First-principles data

Within DFT (r2SCAN), IrCuAl (space group Imma, #74) (remark: doubtful: it includes the strain energy of another functional's geometry) is found to have a ΔH_f of -0.22 eV/atom.